At the scalar-relativistic r2SCAN level, an isolated pair of neutral Rh and Bi atoms (lowest electronic state found, spin-unrestricted) shows a spin-squared expectation value ⟨S²⟩ at 0.4 Å of 0.00, a spin-squared expectation value ⟨S²⟩ at 0.45 Å of 0.00, a spin-squared expectation value ⟨S²⟩ at 0.5 Å of 2.01, a spin-squared expectation value ⟨S²⟩ at 0.6 Å of 1.00, a spin-squared expectation value ⟨S²⟩ at 0.7 Å of 2.01 and a spin-squared expectation value ⟨S²⟩ at 0.8 Å of 2.01. At the RPBE level, the point defect Be(Al) in L12 Al3Sc in #221 (remark: not checked against measurements) shows a defect relaxation volume of -6.2 Å^3, a minimum dE_f/dε over defect orientations for biaxial tensile strain in the (001) plane of 49 meV/%, a maximum dE_f/dε over defect orientations for biaxial tensile strain in the (001) plane of 52 meV/% and a strain derivative of the defect formation energy under uniaxial tension along [100] of 21 meV/%. At the RPBE on rescaled r2SCAN geometries level, a neutral B vacancy in ZrB2 in P6/mmm (removed B referred to the pure element) (remark: not checked against measurements) shows an E_f of 3.08 eV. According to ωB97M-V//PBE0-D3(BJ), the gas-phase reaction MoCl3(NMe2)2 → MoCl3(NMe2) + NMe2 (remark: not checked against measurements; unsure, as CCSD(T) disagrees) has a bond dissociation energy at 298 K (as an enthalpy) of 175.2 kJ/mol, a free energy change ΔG for the reaction at 298 K, 1 bar of 118 kJ/mol, a free energy change ΔG for the reaction at 500 K, 1 bar of 80 kJ/mol and a free energy change ΔG for the reaction at 700 K, 1 bar of 43 kJ/mol. According to r2SCAN+rVV10, the band of the rock of SiH3 bonded to C (mixed with the motion of the slab's own bonds; skeletal bend at C bonded to four Si; the lower in wavenumber of 2 such; one mode per cell) at the reacting site after the step SiH4(g) → SiH3* + H* (at the two atoms of one dimer (bare Si and bare C)) on clean Si(001)-(2×1) surface (simulation cell of 2.4 nm²) (remark: the structure has an imaginary mode, so may not be a minimum; the product may have lower forms) has a contribution of the assigned motion to the band of 23 %. At the PBE0-D3(BJ) on r2SCAN+rVV10 geometries level, the reaction Si-O + HF → Si-F + H-O of one molecule with one Si-O bond in borosilicate glass with four B to 15 Si (modelled as Si30B8O72) (at one 1.61 Å bond picked as typical, with the attacked Si bonded to 4 O, and the leaving O to 2 Si at an angle of 148° to the bond) (remark: barely checked against measurements; the glass is a bond-switching model; probably about 0.2 eV too low, to judge by coupled cluster on molecules) shows a reaction barrier measured from the free molecule and the empty glass of 1.12 eV and an activation energy E_a from the lowest-energy pre-reaction state at the bond of 1.50 eV. At the HSE06 level, interstitial H in alpha-quartz SiO2 in P3221 (charge 0, spin 1/2, about C2 symmetry, nucleus: Si with 4 O at 1.61 Å, 2.81 Å from the atom with the most spin, mean of 2 alike) (remark: this charge is never the stable one; the isotropic part lacks core polarization) shows a ²⁹Si HFC A_xx (principal value of smallest magnitude) of 0.13 MHz, a ²⁹Si A-tensor principal component of second-largest magnitude of 2.01 MHz and a largest-magnitude principal component of A(²⁹Si) of 2.17 MHz. According to unimolecular rate theory on r2SCAN-D4//PBE0-D3(BJ), gaseous TiI4 (at 10 Pa with 100 Pa N2 as the bath gas) (remark: the same calculation in ωB97M-V missed its lab check on main-group rates) has a log10 of an upper bound on the total one-step unimolecular decomposition rate in s⁻¹ at 100 °C of -19.2, a log10 of an upper bound on the total one-step unimolecular decomposition rate in s⁻¹ at 200 °C of -12.3, a log10 of an upper bound on the total one-step unimolecular decomposition rate in s⁻¹ at 300 °C of -7.9, a log10 of an upper bound on the total one-step unimolecular decomposition rate in s⁻¹ at 400 °C of -4.9 and a lower bound on the temperature at which the total one-step unimolecular decomposition rate reaches 0.01 s⁻¹ of 540 °C. According to PBE0-D3(BJ)//ωB97X-D3(BJ), gaseous GaCl2(StBu) (name: (tert-butanethiolato)dichlorogallium) (remark: not checked against measurements) has a vertical ionisation energy (VIE) of 9.36 eV, an adiabatic ionisation potential (AIP) of 8.91 eV, an electron affinity (adiabatic) of 1.48 eV and a vertical detachment energy of the anion of 2.65 eV. According to ωB97M-V//PBE0-D3(BJ), the gas-phase reaction SiH2(NMe2)2 → SiH2(NMe2) + NMe2 (remark: not checked against measurements) has a bond dissociation energy at 298 K (as an enthalpy) of 391.1 kJ/mol, a free energy change ΔG for the reaction at 298 K, 1 bar of 333 kJ/mol, a free energy change ΔG for the reaction at 500 K, 1 bar of 292 kJ/mol and a free energy change ΔG for the reaction at 700 K, 1 bar of 251 kJ/mol. At the CCSD(T)//ωB97X-D3(BJ) level, the gas-phase dissociative electron attachment e⁻ + SbOF → SbF + O⁻ (remark: not checked against measurements) shows a thermochemical threshold E_th(0 K) of 3.39 eV. According to rev-vdW-DF2, BF3 on clean Mo(110) (adsorbed as the whole molecule, 0.89 per square nanometre) (remark: the same calculation in r2SCAN+rVV10 missed its lab check) has an adsorption energy (negative if bound) of -0.65 eV. At the LAK on r2SCAN geometries level, a Ga atom (bonded to 4 O; 3.51 Å from the defect) at interstitial H (charge -1; as H on metal; nearest metals In at 1.8 Å, In at 2.3 Å, Ga at 3.2 Å, Zn at 3.5 Å and Ga at 3.5 Å) in a-InGaZnO4 at a low density of 5.53 g/cm³ (remark: such values missed their lab check; a learned potential made the glass; usually not the lowest form at this charge) shows a ⁷¹Ga quadrupole coupling C_Q (eQV_zz/h) of 14.3 MHz. At the r2SCAN+rVV10 level, the reaction Ta-O + HF → Ta-F + H-O of one molecule with one Ta-O bond in amorphous Ta2O5 (at one 2.06 Å bond picked for a low transition state, with the attacked Ta bonded to 5 O, and the leaving O to 2 Ta at an angle of 139° to the bond) (remark: barely checked against measurements; a learned potential made the glass; probably about 0.2 eV too low, to judge by coupled cluster on molecules; the search is unsure in glasses with a metal; the attacked bond doesn't fully break) shows a reaction barrier measured from the free molecule and the empty glass of -0.42 eV. According to PBEsol, cation-codoped polar orthorhombic ZrO2 containing Ga (12.5% of cation sites) and Ta (12.5% of cation sites) (zero stress, single Zr24Ga4Ta4O64 SQS, single domain, axis 1 ∥ long axis, axis 3 ∥ P (fluorite reference)) (remark: not checked against measurements; linear only in small strains; functionals disagree widely) has a piezoelectric coefficient e33 of -2.30 C/m². According to rev-vdW-DF2, the reaction Ni(CH3N(CH2)CH2CH(CH3)O)* → Ni* + CH3N(CH2)CH2CH(CH3)O* on Ni-terminated δ-Ni2Si(100) (axes b < a < c) (remark: this method missed its lab check; the barrier may be too low, as DFT didn't follow the whole path; DFT didn't follow the whole path) has an activation energy from the adsorbed reactant of 0.96 eV. According to PBEsol, wurtzite GaN with Zn on 4.17% of the cation sites and Zr on 4.17% of the cation sites (stress-free, one quasi-random Ga44Zn2Zr2N48 cell) (remark: the same calculation in HSE06 missed its lab check) has a theoretical E_g (counting any defect levels) of 1.76 eV. At the PBEsol level, an individual Co atom on the (100) surface of Ir (remark: the same calculation in r2SCAN+rVV10 missed its lab check on barriers) shows a hopping barrier along the easiest diffusion direction of 0.987 eV and a surface exchange barrier of 1.367 eV. According to harmonic transition-state theory on r2SCAN+rVV10//rev-vdW-DF2, the *Ta(CH3O)3N + *H → *Ta(CH3O)2N + *CH3OH step over N-terminated ε-phase TaN(10-11) (remark: the same calculation in rev-vdW-DF2 missed its lab check on barriers; the saddle is only one stage's, and another may be higher; DFT didn't follow the whole path) has a log₁₀(k_1/s⁻¹), forward step, per site with θ = 1 for each adsorbed reactant, T = 200 °C of -10.6, a log₁₀(k_1/s⁻¹), forward step, per site with θ = 1 for each adsorbed reactant, T = 300 °C of -6.4, a log₁₀(k_1/s⁻¹), forward step, per site with θ = 1 for each adsorbed reactant, T = 400 °C of -3.5 and a log10(k_rev/s⁻¹) at 300 °C, per site at unit coverages of 4.0. At the DD-RSH-CAM level, the point defect Al(Si) in 3C-SiC in #216 (remark: this method missed its lab check) shows a most positive thermodynamically stable charge state of 0.00 e and a q_min (lowest stable charge state) of -1 e. At the DD-PBE0 on HSE06 geometries level, the point defect C(O) in zinc oxide (ZnO) (charge +1, spin 3/2, about C3v symmetry, nucleus: Zn with 4 O at 1.96 to 1.99 Å, 3.81 Å from the atom with the most spin, mean of 6 alike) (remark: this charge is never the stable one; the isotropic part lacks core polarization) shows an a_iso(⁶⁷Zn) of -0.78 MHz and a b(⁶⁷Zn) (hyperfine convention A∥ = a + 2b) of 0.06 MHz. At the r2SCAN+rVV10 level, tetrakis(dimethylamido)hafnium adsorbed on a full inhibitor layer of trimethoxy(phenyl)silane (bound by SiPh(OMe)3 + H* → SiC8H11O2* + CH4O; 2.5 per nm²), less one molecule per cell, on a-HfO2 with an OH site density of 6.7 sites/nm² (supercell area of 1.19 nm²) (remark: one patch of a glass that a learned potential made; the reference layer relaxed to a lower form) shows a minimum adsorbate–surface H–H distance of 2.05 Å, an elevation of the precursor's Hf above the highest non-hydrogen atom of the undisturbed layer of 0.2 Å and a Bader net charge of the adsorbate of 0.01 e. According to RPBE//rev-vdW-DF2, the elementary step SiHCl3* + * → SiHCl2* + Cl* on C54-TiSi2(111) with Si termination (remark: a lower path, on which other bonds change too, may exist) has a transition-state energy relative to the gas-phase reactant of 1.21 eV. According to rev-vdW-DF2//r2SCAN+rVV10, the reaction Ru(EtCp)(dmpd) → Ru(dmpd)* + EtCp* (Ru(EtCp)(dmpd) = (2,4-dimethylpentadienyl)(ethylcyclopentadienyl)ruthenium) on bare TiN(100) (1.16 nm² cell) (remark: r2SCAN+rVV10 missed its lab check on barriers; a higher saddle may lie on the way; a lower path may exist; crowded by its periodic images) has an E_a from the adsorbed state of 1.57 eV and a ΔE‡ relative to the separated reactants of 0.62 eV.